DFT results

1. Ga₂InAsSb₂ [I4̄m2]: DFT-r2SCAN E_f -0.25 eV atom⁻¹
2. InZr₂N [R3̄m]: DFT-PBEsol atomic volume 17.0 A^3/atom
3. CdBaLi₂Sb₂ [C2/m]: DFT-HSE06 calculated VBM–CBM gap 0.40 eV
4. ZnCu₂SiTe₄ [I4̄]: DFT-HSE06 E_f -0.32 eV atom⁻¹
5. CaBa [Fd3̄m], same cell size and shape as BaSr: HISS+SOC (remark: doubtful) ⟨vF⟩ 2.991 10⁵ m/s
6. GaMoTi₂ [P4/mmm]: PET-OMAD-S (machine-learned potential) atomic volume 15.3 A^3/atom
7. W₂CaSrO₈ [I4̄]: DFT-PBEsol atomic volume 13.6 A^3/atom
8. InScSb₂S₆ [R3m], biaxial ε∥ = +1.5%, (0001) plane: rVV10 (remark: without LO-TO splitting) maximum zone-center phonon frequency (no LO-TO splitting) 297 1/cm
9. Nb4CN3 [Pmm2]: DFT-PBEsol bulk modulus 324 GPa
10. RbK4AuSb2 [R-3m]: PBEsol+D4+SOC bulk modulus 19 GPa
11. PtCu2 [P-3m1]: DFT-PBEsol minimum optical phonon frequency ω_min at the Γ point (imaginary modes negative) 82.71 1/cm
12. LaHf3 [P-6m2]: DFT-HSE06 E_f 0.17 eV atom⁻¹